According to GGA-PBE, the (100) face of Al6Cu (C2/m) (8.9 Å film) has a mean nearest-neighbor separation of 2.675 Å, an extent of the slab's atomic coordinates along the surface normal of 7.708 Å and a minimum nearest-neighbour distance of 2.626 Å. At the MACE-MPA-0 (machine-learned potential) level, Cu3Pt2Co3 (P4mm) shows a Voigt–Reuss–Hill shear modulus of 76.47 GPa, an E_VRH of 199.5 GPa, an elastic stiffness constant C11 of 235.3 GPa, an elastic stiffness constant C12 of 141.3 GPa, an elastic stiffness constant C13 of 135.4 GPa and an elastic stiffness constant C33 of 235.6 GPa. According to HSE, a two-dimensional crystal of TiMgO3 has an electron affinity (EA) of 1.14 eV. According to GGA-PBEsol, Ni2GeSi (Pmc21) has an a of 3.387 Å, a b-axis lattice constant of 5.636 Å, a c lattice constant of 5.218 Å, a density of 7.272 g/cc, a mean nearest-neighbor separation of 2.291 Å and a minimum nearest-neighbour distance of 2.266 Å. According to MACE-MPA-0 (machine-learned potential), the (110) face of CrB4 (Immm) (4.9 Å film) has a surface energy γ of 2.22 J m⁻². According to GFN1-xTB (tight binding), GaAlIn2P3As (Cm) has a bulk modulus B_0 of 70 GPa. At the LDA level, a neutral N monovacancy (VN) (next to 1 Ge and 2 Si) in GeSi5N8 (I-4) (28-atom cell) shows a net spin magnetisation per cell of 0.999 μB and a max. atomic spin moment m_s of 0.065 μB. According to r²SCAN, the (111) face of MnBe3 (Pm-3m) (7.4 Å film) (remark: doubtful: it includes the strain energy of another functional's geometry) has a surface energy γ of 2.78 J m⁻².